Computed values

α-cristobalite SiO2(101) with 4.9 single silanols per nm², gain peak (mostly the C-O stretch of CO bonded to Mo; the highest in wavenumber of 4 such) in the infrared difference spectrum (after less before, reacting groups only, field normal to the surface, 20 cm-1 line width) of the step Mo(CO)6 → Mo(CO)5* + CO, 1.6 nm² cell
functional: r2SCAN+rVV10
remark: not checked against measurements; the product may have lower forms
increase in infrared intensity per cell (equivalent single line of the same height): 54 km/mol

otherwise hydrogen-covered silicon (110) face, gain peak (mostly the Ge-H stretch of GeH bonded to Si) in the infrared difference spectrum (after less before, reacting groups only, field normal to the surface, 20 cm-1 line width) of the step GeH3* → GeH* + H2(g) (at two bonded surface atoms (Si-GeH3 and Si-H)), cell area 1.3 nm²
functional: r2SCAN+rVV10
remark: not checked against measurements; this method's intensities are noisy on Si and Ge, and weak ones by twofold or more; the product may have lower forms
increase in infrared intensity per cell (equivalent single line of the same height): 3.0 km/mol

(0001) face of beta-Si3N4 carrying 6.0 NH2 sites and 6.0 NH sites per nm², gain peak (mostly the bend of NH bonded to two Si) in the infrared difference spectrum (after less before, reacting groups only, field normal to the surface, 20 cm-1 line width) of the step N-H* + SiMe3Cl → N-SiMe2Cl* + CH4, cell area 1.5 nm²
functional: r2SCAN+rVV10
remark: not checked against measurements; the product may have lower forms
increase in infrared intensity per cell (equivalent single line of the same height): 89 km/mol

H–Ge(100)(2×1) with one Ge–H bond per dimer atom, gain peak (mostly the antisymmetric deformation of CH3 bonded to Si) in the infrared difference spectrum (after less before, reacting groups only, field normal to the surface, 20 cm-1 line width) of the step Ge-H* + SiMe3(NMe2) → Ge-SiMe3* + HNMe2, cell area 1.3 nm²
functional: r2SCAN+rVV10
remark: not checked against measurements; this method's intensities are noisy on Si and Ge, and weak ones by twofold or more; the product may have lower forms
increase in infrared intensity per cell (equivalent single line of the same height): 4.1 km/mol

hydroxylated alpha-Al2O3 (0001) carrying 15.3 × 10¹⁴ bridging OH/cm², gain peak (mostly the O-H stretch of weakly hydrogen-bonded OH bonded to two Al; the higher in wavenumber of 2 such) in the infrared difference spectrum (after less before, reacting groups only, field normal to the surface, 20 cm-1 line width) of the step O-H* + SiMe2(NMe2)2 → O-SiMe2(NMe2)* + HNMe2, cell area 1.4 nm²
functional: r2SCAN+rVV10
remark: not checked against measurements; the product may have lower forms
increase in infrared intensity per cell (equivalent single line of the same height): 38 km/mol

hydroxylated monoclinic HfO2(001), with 7.6 bridging OH per nm², gain peak (mostly the antisymmetric C-H stretch of CH3 bonded to Si) in the infrared difference spectrum (after less before, reacting groups only, field normal to the surface, 20 cm-1 line width) of the step O-H* + SiMe3(NMe2) → O-SiMe3* + HNMe2, 1.1 nm² cell
functional: r2SCAN+rVV10
remark: not checked against measurements; the product may have lower forms
increase in infrared intensity per cell (equivalent single line of the same height): 17 km/mol